Calculated properties

* film of C2/m TaSb2(20-1) on Fm-3m MgO(100): r²SCAN+rVV10 with HSE06 band edges (remark: this method failed a lab check: a barrier's change between two metals on one substrate) electron barrier 4.77 eV, hole barrier 1.92 eV
* Pt(001)/CaZrO3(001) (orthorhombic perovskite type): r²SCAN+rVV10 with HSE06 band edges electron barrier 2.62 eV
* film of Pnma NiGe(001) on P63mc AlN(11-20): r²SCAN+rVV10 with HSE06 band edges (remark: this method failed a lab check: a barrier's change between two metals on one substrate) electron barrier 2.85 eV, hole barrier 2.79 eV
* film of Immm V3B4(001) on C2/m Ga2O3(100): r²SCAN+rVV10 with HSE06 band edges (remark: this method failed a lab check: a barrier's change between two metals on one substrate) electron barrier -0.199 eV, hole barrier 4.37 eV